Relaxed structures from a DFT study of S on Si's site at the intrinsic stacking fault on (111) in SiC (F-43m)

They can include metastable forms, forms that only their symmetry keeps from distorting, and reference structures, such as a clean host or a free molecule. Many lattices were held, and may come from another functional. Learned potentials proposed many of the starting structures, and made any amorphous part.

A periodic cell with the fault and a point defect at one site (132 C, 1 S and 131 Si atoms), relaxed in r2SCAN:
264
Lattice="9.2362 -5.3325 0 0 10.6651 0 0 0 27.6685" pbc="T T T"
C 7.696 -2.668 1.877
C 3.078 -0.002 1.877
C 6.157 -0.002 1.877
C 1.539 2.664 1.877
C 4.617 2.664 1.878
C 7.696 2.664 1.878
C 0 5.331 1.877
C 3.078 5.331 1.877
C 6.157 5.331 1.878
C 1.539 7.997 1.877
C 4.618 7.997 1.877
C -0.001 10.663 1.877
Si 4.618 -0.89 2.505
Si 7.696 -0.89 2.505
Si 0 1.776 2.505
Si 3.078 1.776 2.506
Si 6.157 1.776 2.505
Si 1.539 4.442 2.505
Si 4.618 4.442 2.505
Si 7.697 4.442 2.505
Si 0 7.108 2.505
Si 3.079 7.108 2.505
Si 6.157 7.109 2.505
Si 1.539 9.774 2.505
C 6.159 -3.556 4.391
C 1.54 -0.89 4.391
C 4.619 -0.89 4.392
C 7.698 -0.89 4.391
C 0.001 1.777 4.391
C 3.08 1.776 4.392
C 6.158 1.777 4.391
C 1.54 4.443 4.392
C 4.619 4.443 4.391
C 7.698 4.443 4.392
C 0.001 7.109 4.391
C 3.08 7.109 4.391
Si 7.698 -4.445 5.019
Si 3.08 -1.779 5.019
Si 6.159 -1.778 5.019
Si 1.54 0.888 5.019
Si 4.619 0.888 5.019
Si 7.698 0.888 5.019
Si 0.001 3.554 5.019
Si 3.08 3.554 5.019
Si 6.159 3.554 5.019
Si 1.541 6.221 5.019
Si 4.62 6.22 5.019
Si 0.001 8.887 5.019
C 7.7 -4.444 6.905
C 3.081 -1.778 6.906
C 6.16 -1.778 6.905
C 1.542 0.889 6.906
C 4.62 0.889 6.905
C 7.699 0.889 6.905
C 0.002 3.555 6.905
C 3.081 3.555 6.905
C 6.16 3.555 6.905
C 1.542 6.222 6.906
C 4.621 6.221 6.905
C 0.003 8.888 6.906
Si 4.621 -2.667 7.533
Si 7.7 -2.666 7.534
Si 0.003 0 7.534
Si 3.081 0 7.533
Si 6.16 0 7.533
Si 1.542 2.666 7.533
Si 4.621 2.666 7.533
Si 7.7 2.667 7.533
Si 0.002 5.333 7.533
Si 3.082 5.333 7.533
Si 6.161 5.333 7.533
Si 1.542 7.999 7.534
C 4.623 -2.666 9.418
C 7.702 -2.665 9.42
C 0.004 0.001 9.42
C 3.083 0.001 9.419
C 6.162 0.001 9.418
C 1.543 2.667 9.419
C 4.622 2.668 9.418
C 7.702 2.668 9.419
C 0.003 5.335 9.418
C 3.083 5.334 9.418
C 6.163 5.334 9.419
C 1.544 8.001 9.42
Si 6.163 -3.554 10.046
Si 1.544 -0.887 10.047
Si 4.623 -0.889 10.045
Si 7.701 -0.887 10.046
Si 0.005 1.779 10.047
Si 3.084 1.779 10.047
Si 6.163 1.779 10.045
Si 1.543 4.446 10.045
Si 4.623 4.446 10.045
Si 7.701 4.445 10.048
Si 0.004 7.112 10.046
Si 3.083 7.111 10.046
C 6.165 -3.553 11.933
C 1.546 -0.884 11.935
C 4.624 -0.889 11.928
C 7.703 -0.887 11.932
C 0.008 1.779 11.935
C 3.086 1.781 11.931
C 6.165 1.78 11.928
C 1.543 4.447 11.928
C 4.625 4.448 11.928
C 7.703 4.446 11.935
C 0.006 7.114 11.933
C 3.085 7.113 11.932
Si 7.703 -4.441 12.566
Si 3.086 -1.775 12.562
Si 6.163 -1.775 12.563
Si 1.552 0.895 12.568
Si 4.628 0.89 12.561
Si 7.703 0.892 12.564
Si 0.007 3.558 12.562
Si 3.085 3.561 12.561
Si 6.161 3.556 12.564
Si 1.545 6.223 12.563
Si 4.625 6.224 12.564
Si 0.006 8.891 12.566
C 4.634 0.887 14.438
C 3.086 3.569 14.438
C 7.709 -4.439 14.463
C 3.085 -1.77 14.458
C 6.166 -1.775 14.454
C 1.563 0.902 14.466
C 7.708 0.891 14.453
C 0.01 3.556 14.458
C 6.161 3.556 14.453
C 1.547 6.226 14.454
C 4.626 6.229 14.454
C 0.011 8.894 14.463
Si 6.162 -3.549 15.088
Si 1.551 -0.866 15.064
Si 4.629 -0.877 15.083
Si 7.706 -0.888 15.081
Si 0.026 1.776 15.064
Si 3.121 1.801 15.12
Si 6.164 1.776 15.089
Si 1.556 4.446 15.083
Si 4.621 4.449 15.089
Si 7.696 4.443 15.085
Si 0.008 7.11 15.088
Si 3.085 7.116 15.081
C 3.226 1.862 16.921
C 9.198 -3.568 16.988
C 6.152 -3.542 16.979
C 4.633 -0.874 16.975
C 7.717 -0.909 16.975
C 6.198 1.768 16.979
C 1.56 4.449 16.975
C 7.687 4.438 16.974
C 4.631 4.483 16.979
C 0.009 7.098 16.978
C 3.072 7.137 16.975
C 1.51 9.749 16.988
Si 3.113 -1.759 17.609
Si 6.166 -1.773 17.602
Si 4.617 0.921 17.58
Si 7.713 0.879 17.601
Si 3.107 3.537 17.579
Si 6.149 3.549 17.595
Si 9.196 3.53 17.622
Si 0.034 3.574 17.609
Si 1.548 6.225 17.602
Si 4.618 6.24 17.601
Si 7.656 6.198 17.622
S 1.121 0.647 17.784
C 3.076 -1.772 19.486
C 6.158 -1.776 19.488
C 1.504 0.868 19.527
C 4.625 0.891 19.48
C 7.699 0.879 19.489
C 0.003 3.549 19.486
C 9.226 3.536 19.502
C 3.084 3.559 19.48
C 6.153 3.552 19.488
C 1.541 6.22 19.488
C 4.612 6.227 19.489
C 7.676 6.22 19.501
Si 4.62 -2.667 20.117
Si 7.689 -2.668 20.119
Si 3.109 -0.003 20.104
Si 6.157 0 20.112
Si 1.552 2.693 20.104
Si 4.614 2.663 20.112
Si 7.685 2.653 20.122
Si 0.001 5.334 20.117
Si 3.079 5.331 20.112
Si 6.141 5.328 20.122
Si 9.187 5.304 20.133
Si 1.535 7.993 20.119
C 7.692 -2.669 22.003
C 3.064 0.001 21.99
C 6.151 -0.004 22.001
C 9.232 -0.005 22.002
C 1.533 2.652 21.989
C 4.613 2.662 22.002
C 7.688 2.659 22.008
C 3.073 5.328 22.001
C 6.147 5.327 22.008
C 9.218 5.321 22.016
C 1.536 7.995 22.003
C 4.612 7.997 22.002
Si 9.227 -3.563 22.629
Si 4.611 -0.891 22.626
Si 7.691 -0.892 22.63
Si 3.075 1.774 22.626
Si 6.15 1.772 22.633
Si 9.231 1.773 22.63
Si 1.535 4.438 22.626
Si 4.61 4.438 22.633
Si 7.682 4.435 22.641
Si 3.074 7.105 22.63
Si 6.152 7.106 22.63
Si 1.529 9.771 22.629
C 9.232 -3.558 24.515
C 4.611 -0.89 24.512
C 7.692 -0.892 24.516
C 3.073 1.773 24.513
C 6.152 1.773 24.519
C 9.232 1.774 24.516
C 1.535 4.437 24.513
C 4.612 4.439 24.519
C 7.689 4.438 24.524
C 3.075 7.106 24.516
C 6.153 7.107 24.516
C 1.535 9.773 24.515
Si 6.152 -1.78 25.142
Si 9.232 -1.781 25.143
Si 1.535 0.885 25.143
Si 4.613 0.886 25.144
Si 7.692 0.886 25.145
Si 3.074 3.55 25.144
Si 6.151 3.55 25.149
Si 9.232 3.552 25.145
Si 1.536 6.217 25.143
Si 4.614 6.218 25.145
Si 7.692 6.218 25.145
Si 3.074 8.884 25.143
C 6.154 -1.78 27.03
C 9.233 -1.78 27.031
C 1.536 0.886 27.031
C 4.614 0.886 27.031
C 7.694 0.886 27.032
C 3.075 3.552 27.031
C 6.154 3.552 27.034
C 9.234 3.552 27.032
C 1.537 6.218 27.03
C 4.616 6.219 27.032
C 7.694 6.219 27.032
C 3.076 8.885 27.031
Si 7.694 -2.668 27.658
Si 3.076 -0.003 27.659
Si 6.155 -0.002 27.659
Si 9.234 -0.003 27.659
Si 1.537 2.664 27.659
Si 4.615 2.663 27.66
Si 7.694 2.664 27.66
Si 3.076 5.33 27.659
Si 6.155 5.33 27.66
Si 9.234 5.33 27.659
Si 1.537 7.996 27.659
Si 4.616 7.996 27.659

A periodic cell with the fault and a point defect at one site (132 C, 1 S and 131 Si atoms), relaxed in r2SCAN:
264
Lattice="9.2362 -5.3325 0 0 10.6651 0 0 0 27.6685" pbc="T T T"
Si 4.621 -2.667 0
Si 7.7 -2.668 0.004
Si 0 -0.001 0.002
Si 3.08 -0.001 0.002
Si 6.16 -0.002 0
Si 1.54 2.667 0.002
Si 4.617 2.665 0.004
Si 7.696 2.665 0
Si 0.001 5.334 0
Si 3.079 5.334 0
Si 6.157 5.331 0
Si 1.54 8.001 0.004
C 4.62 -2.667 1.886
C 7.699 -2.668 1.889
C 0 -0.001 1.888
C 3.08 -0.001 1.887
C 6.159 -0.001 1.886
C 1.54 2.666 1.887
C 4.617 2.665 1.889
C 7.697 2.665 1.886
C 0.001 5.333 1.886
C 3.079 5.333 1.886
C 6.157 5.332 1.886
C 1.54 8 1.889
Si 6.159 -3.556 2.509
Si 1.54 -0.888 2.51
Si 4.619 -0.889 2.508
Si 7.698 -0.889 2.509
Si 0.001 1.777 2.51
Si 3.079 1.777 2.51
Si 6.158 1.776 2.509
Si 1.54 4.444 2.508
Si 4.618 4.443 2.509
Si 7.697 4.443 2.508
Si 0 7.11 2.509
Si 3.08 7.11 2.509
C 6.158 -3.556 4.395
C 1.54 -0.889 4.396
C 4.619 -0.89 4.395
C 7.698 -0.889 4.395
C 0.001 1.777 4.396
C 3.079 1.777 4.396
C 6.158 1.777 4.395
C 1.54 4.443 4.395
C 4.619 4.443 4.395
C 7.697 4.443 4.395
C 0 7.109 4.395
C 3.079 7.109 4.395
Si 7.697 -4.444 5.016
Si 3.079 -1.778 5.016
Si 6.158 -1.778 5.016
Si 1.54 0.888 5.017
Si 4.619 0.888 5.016
Si 7.698 0.888 5.016
Si 0.001 3.554 5.016
Si 3.079 3.554 5.016
Si 6.158 3.554 5.016
Si 1.54 6.221 5.016
Si 4.619 6.221 5.016
Si 0.001 8.887 5.016
C 7.697 -4.444 6.903
C 6.157 -1.778 6.903
C 1.54 0.888 6.904
C 4.619 0.888 6.903
C 7.697 0.888 6.903
C 0 3.554 6.903
C 3.08 3.554 6.903
C 6.159 3.554 6.903
C 1.54 6.22 6.903
C 4.619 6.22 6.903
C 0.001 8.886 6.903
C 3.079 8.886 6.903
Si 4.618 -2.667 7.523
Si 7.696 -2.666 7.523
Si 0 -0.001 7.523
Si 3.08 -0.001 7.523
Si 6.158 0 7.524
Si 1.54 2.666 7.523
Si 4.62 2.666 7.523
Si 7.698 2.665 7.523
Si 0 5.331 7.523
Si 3.08 5.332 7.524
Si 6.158 5.332 7.523
Si 1.54 7.997 7.523
C 7.694 -2.666 9.41
C 3.08 -0.001 9.41
C 6.158 0 9.411
C 1.54 2.666 9.41
C 4.621 2.667 9.41
C 7.698 2.665 9.411
C -0.001 5.331 9.411
C 3.08 5.331 9.411
C 6.158 5.333 9.411
C 1.54 7.995 9.41
C 4.617 7.997 9.411
C 0 10.664 9.41
Si 9.234 -3.555 10.026
Si 4.62 -0.89 10.029
Si 7.696 -0.889 10.032
Si 3.082 1.778 10.026
Si 6.16 1.777 10.033
Si 1.54 4.444 10.029
Si 4.62 4.444 10.033
Si 7.696 4.442 10.029
Si 0 7.107 10.033
Si 3.079 7.107 10.033
Si 6.156 7.11 10.033
Si 1.54 9.772 10.026
C 9.232 -3.553 11.911
C 4.621 -0.892 11.916
C 7.695 -0.888 11.921
C 3.084 1.779 11.911
C 6.161 1.777 11.921
C 1.54 4.446 11.916
C 4.62 4.445 11.921
C 7.694 4.441 11.916
C 0 7.106 11.921
C 3.08 7.106 11.921
C 6.155 7.11 11.921
C 1.54 9.77 11.911
Si 1.54 0.888 12.512
Si 4.624 0.885 12.538
Si 0 3.56 12.538
Si 3.079 3.56 12.538
Si 9.231 3.551 12.538
Si 7.692 6.217 12.538
Si 3.084 8.883 12.538
Si 6.159 -1.779 12.552
Si 7.697 0.888 12.554
Si 6.156 3.553 12.552
Si 1.54 6.222 12.552
Si 4.618 6.22 12.554
C 3.086 -1.782 14.429
C 6.16 -1.78 14.448
C 1.539 0.888 14.393
C 4.624 0.883 14.43
C 0.001 3.562 14.429
C 3.078 3.561 14.43
C 6.156 3.553 14.448
C 9.229 3.551 14.429
C 1.539 6.222 14.448
C 7.691 6.216 14.429
C 7.697 0.887 14.452
C 4.618 6.22 14.452
Si 9.234 -3.555 14.998
Si 3.081 1.777 14.999
Si 1.54 9.772 14.998
Si 6.161 -3.558 15.078
Si 4.62 -0.891 15.073
Si 7.7 -0.892 15.078
Si 6.154 1.775 15.078
Si 1.539 4.444 15.073
Si 4.615 4.44 15.078
Si 7.695 4.442 15.072
Si 0 7.112 15.078
Si 3.078 7.112 15.078
C 1.539 -0.839 16.891
C 3.032 1.749 16.893
C 0.044 1.751 16.891
C 6.18 -3.562 16.974
C 4.623 -0.893 16.969
C 7.714 -0.907 16.974
C 6.135 1.77 16.974
C 1.539 4.448 16.969
C 4.601 4.426 16.974
C 7.692 4.44 16.969
C 0.006 7.132 16.974
C 3.073 7.132 16.973
S 1.538 0.887 17.398
Si 3.094 -1.76 17.627
Si 6.167 -1.784 17.616
Si 4.61 0.865 17.628
Si 7.697 0.888 17.615
Si 6.148 3.548 17.616
Si 0.024 3.558 17.627
Si 3.055 3.558 17.628
Si 9.221 3.572 17.627
Si 1.539 6.231 17.616
Si 4.618 6.22 17.615
Si 7.705 6.198 17.627
C 7.713 -4.448 19.499
C 3.075 -1.764 19.499
C 6.161 -1.78 19.494
C 4.605 0.884 19.499
C 7.698 0.888 19.494
C 0.011 3.544 19.499
C 3.069 3.544 19.499
C 6.155 3.553 19.494
C 1.54 6.224 19.494
C 4.619 6.221 19.494
C 0.005 8.902 19.499
C 1.542 0.889 19.856
Si 4.618 -2.662 20.132
Si 7.705 -2.671 20.131
Si 6.154 -0.002 20.132
Si 4.611 2.661 20.132
Si 7.698 2.671 20.132
Si 0.004 5.329 20.133
Si 3.076 5.329 20.133
Si 6.163 5.33 20.132
Si 1.54 8.007 20.131
Si 0.016 0.008 20.198
Si 3.065 0.008 20.198
Si 1.54 2.649 20.198
C 4.624 -2.668 22.016
C 7.702 -2.67 22.015
C 6.161 -0.004 22.016
C 4.614 2.663 22.015
C 7.693 2.665 22.016
C 0.002 5.337 22.016
C 3.078 5.337 22.016
C 6.155 5.328 22.016
C 1.54 8.004 22.015
C 3.111 -0.019 22.075
C 1.539 2.703 22.075
C 9.206 5.314 22.075
Si 7.702 -0.891 22.644
Si 6.155 1.774 22.644
Si 4.614 4.442 22.644
Si 0 7.114 22.644
Si 3.08 7.114 22.644
Si 6.161 7.107 22.644
Si 1.54 -0.884 22.664
Si 4.633 -0.898 22.672
Si 0.005 1.775 22.664
Si 3.074 1.774 22.664
Si 7.684 4.436 22.671
Si 1.54 4.46 22.672
C 6.161 -3.558 24.53
C 9.235 -3.554 24.546
C 7.701 -0.89 24.53
C 3.081 1.778 24.546
C 6.156 1.775 24.53
C 4.616 4.442 24.53
C 0 7.113 24.53
C 3.08 7.113 24.53
C 1.54 9.774 24.546
C 4.632 -0.897 24.552
C 7.685 4.436 24.551
C 1.54 4.458 24.552
Si 3.083 -1.778 25.164
Si 6.166 -1.783 25.166
Si 1.54 0.888 25.164
Si 4.62 0.886 25.164
Si 7.698 0.889 25.154
Si 6.15 3.55 25.166
Si 0.003 3.558 25.164
Si 3.078 3.557 25.164
Si 9.233 3.555 25.164
Si 1.54 6.23 25.166
Si 4.619 6.221 25.154
Si 7.696 6.218 25.164
C 3.081 -1.778 27.049
C 6.164 -1.781 27.049
C 1.54 0.888 27.049
C 4.62 0.887 27.048
C 7.697 0.888 27.042
C 0.001 3.556 27.048
C 3.079 3.556 27.048
C 6.153 3.552 27.049
C 1.54 6.227 27.049
C 4.619 6.221 27.042
C 7.696 6.22 27.048
C -0.001 8.887 27.048

A periodic cell with the fault and a point defect at one site (132 C, 1 S and 131 Si atoms), relaxed in r2SCAN:
264
Lattice="9.2362 -5.3325 0 0 10.6651 0 0 0 27.6685" pbc="T T T"
C 4.618 -2.667 1.876
C 7.696 -2.667 1.876
C 0 -0.001 1.876
C 3.078 -0.001 1.876
C 6.157 -0.001 1.876
C 1.539 2.665 1.876
C 4.617 2.665 1.877
C 7.697 2.665 1.877
C 0 5.332 1.876
C 3.078 5.331 1.876
C 6.157 5.332 1.877
C 1.539 7.997 1.876
Si 6.158 -3.555 2.505
Si 1.54 -0.89 2.504
Si 4.618 -0.889 2.504
Si 7.697 -0.889 2.504
Si 0 1.777 2.504
Si 3.078 1.777 2.505
Si 6.157 1.777 2.505
Si 1.539 4.443 2.504
Si 4.618 4.443 2.505
Si 7.697 4.443 2.505
Si 0 7.109 2.505
Si 3.079 7.109 2.504
C 6.16 -3.555 4.391
C 1.542 -0.888 4.391
C 4.621 -0.888 4.391
C 7.699 -0.888 4.391
C 0.002 1.778 4.391
C 3.081 1.778 4.391
C 6.16 1.778 4.39
C 1.542 4.444 4.391
C 4.62 4.444 4.39
C 7.699 4.444 4.391
C 0.002 7.111 4.391
C 3.081 7.11 4.391
Si 7.7 -4.443 5.019
Si 3.082 -1.777 5.019
Si 6.161 -1.777 5.019
Si 1.542 0.889 5.019
Si 4.621 0.889 5.019
Si 7.699 0.89 5.018
Si 0.003 3.556 5.019
Si 3.081 3.556 5.019
Si 6.16 3.556 5.019
Si 1.542 6.222 5.019
Si 4.621 6.222 5.018
Si 0.003 8.889 5.019
C 7.702 -4.442 6.905
C 3.084 -1.776 6.905
C 6.163 -1.776 6.905
C 1.544 0.89 6.905
C 4.623 0.89 6.905
C 7.701 0.891 6.904
C 0.005 3.557 6.905
C 3.083 3.557 6.905
C 6.162 3.557 6.904
C 1.544 6.224 6.905
C 4.623 6.222 6.904
C 0.005 8.89 6.905
Si 4.624 -2.666 7.532
Si 7.703 -2.664 7.533
Si 0.006 0.002 7.534
Si 3.084 0.002 7.533
Si 6.163 0.002 7.533
Si 1.544 2.668 7.533
Si 4.623 2.668 7.532
Si 7.703 2.669 7.532
Si 0.004 5.336 7.532
Si 3.084 5.335 7.533
Si 6.164 5.335 7.532
Si 1.545 8.001 7.533
C 4.627 -2.665 9.417
C 7.706 -2.663 9.42
C 0.008 0.003 9.421
C 3.086 0.003 9.419
C 6.165 0.002 9.418
C 1.547 2.67 9.418
C 4.626 2.67 9.417
C 7.706 2.671 9.417
C 0.006 5.338 9.417
C 3.086 5.336 9.418
C 6.167 5.336 9.417
C 1.548 8.004 9.42
Si 6.167 -3.552 10.046
Si 1.548 -0.884 10.049
Si 4.626 -0.888 10.043
Si 7.705 -0.885 10.046
Si 0.01 1.781 10.049
Si 3.087 1.781 10.046
Si 6.167 1.782 10.043
Si 1.545 4.449 10.043
Si 4.628 4.448 10.043
Si 7.705 4.447 10.048
Si 0.008 7.115 10.046
Si 3.087 7.114 10.046
C 6.17 -3.551 11.933
C 1.549 -0.881 11.938
C 4.627 -0.89 11.925
C 7.708 -0.885 11.933
C 0.013 1.78 11.938
C 3.092 1.784 11.93
C 6.172 1.783 11.925
C 7.707 4.448 11.937
C 1.544 4.45 11.925
C 4.631 4.452 11.924
C 0.011 7.117 11.933
C 3.089 7.116 11.933
Si 7.709 -4.439 12.568
Si 3.088 -1.771 12.565
Si 6.167 -1.773 12.563
Si 1.558 0.898 12.573
Si 4.637 0.889 12.553
Si 7.709 0.894 12.564
Si 0.011 3.558 12.565
Si 3.089 3.569 12.553
Si 6.165 3.558 12.564
Si 1.549 6.226 12.563
Si 4.63 6.227 12.564
Si 0.011 8.894 12.568
C 4.651 0.882 14.423
C 3.091 3.585 14.423
C 7.715 -4.438 14.467
C 3.085 -1.767 14.465
C 6.171 -1.772 14.454
C 1.576 0.909 14.476
C 7.717 0.893 14.453
C 0.014 3.553 14.465
C 6.166 3.558 14.455
C 1.552 6.228 14.454
C 4.633 6.234 14.453
C 0.015 8.898 14.467
Si 6.168 -3.544 15.086
Si 1.552 -0.86 15.074
Si 4.633 -0.873 15.08
Si 7.711 -0.885 15.081
Si 0.032 1.772 15.074
Si 3.159 1.823 15.095
Si 6.17 1.778 15.09
Si 1.561 4.447 15.08
Si 7.7 4.444 15.088
Si 4.626 4.453 15.09
Si 0.015 7.112 15.086
Si 3.09 7.118 15.081
C 3.375 1.947 16.856
C 9.2 -3.602 17.016
C 6.161 -3.53 16.978
C 4.633 -0.869 16.973
C 7.726 -0.909 16.975
C 6.234 1.767 16.979
C 1.565 4.445 16.973
C 7.691 4.439 16.98
C 4.649 4.513 16.979
C 0.024 7.099 16.978
C 3.077 7.143 16.975
C 1.482 9.767 17.016
Si 3.107 -1.753 17.611
Si 6.17 -1.766 17.601
Si 4.655 0.93 17.57
Si 7.734 0.876 17.603
Si 9.192 3.522 17.625
Si 0.036 3.566 17.61
Si 3.134 3.564 17.57
Si 6.151 3.55 17.594
Si 1.557 6.224 17.601
Si 7.647 6.197 17.624
Si 4.627 6.258 17.603
S 1.304 0.752 17.71
C 6.155 -1.778 19.487
C 1.466 0.845 19.498
C 4.617 0.89 19.474
C 7.699 0.876 19.49
C -0.001 3.547 19.486
C 6.149 3.549 19.487
C 9.217 3.535 19.502
C 3.08 3.552 19.474
C 1.539 6.217 19.488
C 4.609 6.228 19.49
C 7.671 6.213 19.502
C 3.073 8.889 19.486
Si 7.686 -2.671 20.118
Si 3.096 -0.006 20.097
Si 6.152 -0.002 20.111
Si 7.679 2.649 20.122
Si 1.543 2.683 20.098
Si 4.61 2.66 20.109
Si 0 5.331 20.118
Si 3.076 5.327 20.111
Si 6.134 5.324 20.123
Si 9.174 5.296 20.143
Si 1.531 7.99 20.118
Si 4.617 7.998 20.118
C 7.689 -2.67 22.001
C 3.059 0.001 21.984
C 6.149 -0.004 22
C 9.231 -0.007 22.002
C 1.531 2.647 21.984
C 4.61 2.661 22
C 7.685 2.657 22.007
C 3.071 5.326 22
C 6.144 5.326 22.008
C 9.215 5.319 22.017
C 1.533 7.993 22.002
C 4.61 7.996 22.002
Si 9.224 -3.563 22.628
Si 4.608 -0.891 22.623
Si 7.689 -0.893 22.629
Si 3.073 1.773 22.623
Si 6.147 1.771 22.632
Si 9.228 1.771 22.63
Si 1.533 4.435 22.623
Si 4.608 4.436 22.632
Si 7.678 4.432 22.642
Si 3.072 7.104 22.629
Si 6.149 7.105 22.63
Si 1.527 9.769 22.628
C 9.231 -3.559 24.514
C 4.609 -0.89 24.51
C 7.691 -0.892 24.515
C 3.072 1.773 24.511
C 6.15 1.773 24.518
C 9.231 1.773 24.516
C 1.534 4.435 24.51
C 4.611 4.439 24.518
C 7.687 4.437 24.523
C 3.073 7.105 24.515
C 6.151 7.107 24.516
C 1.534 9.772 24.514
Si 6.151 -1.78 25.141
Si 9.23 -1.782 25.142
Si 1.534 0.885 25.142
Si 4.611 0.885 25.143
Si 7.691 0.885 25.144
Si 3.073 3.55 25.143
Si 6.149 3.55 25.148
Si 9.231 3.551 25.145
Si 1.535 6.215 25.141
Si 4.613 6.217 25.144
Si 7.691 6.217 25.145
Si 3.073 8.883 25.142
C 6.153 -1.779 27.028
C 9.233 -1.78 27.029
C 1.536 0.886 27.029
C 4.614 0.886 27.03
C 7.694 0.886 27.031
C 3.075 3.552 27.03
C 6.153 3.552 27.034
C 9.234 3.552 27.031
C 1.537 6.217 27.028
C 4.615 6.219 27.031
C 7.694 6.219 27.031
C 3.075 8.885 27.029
Si 7.693 -2.668 27.658
Si 3.076 -0.003 27.658
Si 6.154 -0.002 27.658
Si 9.234 -0.002 27.658
Si 1.536 2.664 27.658
Si 4.614 2.663 27.66
Si 7.694 2.664 27.659
Si 3.076 5.33 27.658
Si 6.155 5.33 27.659
Si 9.234 5.33 27.658
Si 1.537 7.996 27.658
Si 4.615 7.997 27.658
